{"compound": "amorphous InGaZnO4 cooled from the melt at 3 K/ps", "system": "Ga atom (neighbours O at 1.78, 1.81, 1.86 and 2.00 Å; nearest metal Ga at 2.76 Å; 3.74 Å from the defect) at an O vacancy (charge +2; the missing O was bonded to 2 In, 1 Ga and 1 Zn; nearest metals Zn at 2.0 Å, In at 2.4 Å, Ga at 2.6 Å, In at 2.8 Å and Zn at 3.2 Å)", "method": "HSE06 on r²SCAN geometries", "remark": "such values missed their lab check; a learned potential made the glass", "gallium-71 quadrupolar coupling C_Q [MHz]": 35.6, "quadrupolar asymmetry": 0.75}